Calculated properties

formula, symmetry, method, remark, "energy of mixing ΔE_mix (reference states: AuCdSb and AgCdSb, both in space group F-43m) [meV atom⁻¹]"
AgAu3Cd4Sb4, "P-43m, No. 215", LDA, doubtful: it includes the strain energy of another functional's geometry, 1.150